Calculated properties

Task: estimate the DFT (r2SCAN) result for ordered Zr<sub>0.5</sub>Ti<sub>0.5</sub>N (space group R-3m, #166).
Answer: density 6.43 g/cm³, energy above competing phases 52 meV/atom, cohesive energy 6.88 eV/atom and states at Fermi level 0.39 per eV per atom

Q: What does r²SCAN+U give for Li<sub>2</sub>FeGeO<sub>4</sub> (space group Pmn2<sub>1</sub>, #31)?
A: The density is 3.93 g/cm³ and the energy above competing phases is -21 meV/atom.